CaCoPtSi2 (I-4m2, #119) was studied in SevenNet-0 (machine-learned potential), where its E_f equals -0.77 eV per atom.
Mg4ScAlO7 (P63/mmc) was studied in HSE06, where its calculated minimum vertical band gap equals 5.156 eV.
Within PBEsol, NiAs-type niobium monosulfide (under 5 GPa pressure) is found to have a calculated bandgap of 0.00 eV.
TaRu5Si4 (P4/mmm) was studied in PBEsol, where its average DOS within approximately ±0.2 eV of the Fermi level equals 0.366 states/eV per atom.